Computed values

Crystal, Symmetry, Functional, Calculated smallest direct gap [eV]
SiGeO₄, "Pmn2₁, no. 31", GGA-PBE, 2.556